HgPbTe2 (P4/mmm) / WC (remark: doubtful: it includes the strain energy of another functional's geometry) / formation energy referenced to the Fm-3m phases of PbTe and HgTe 57.53 meV per atom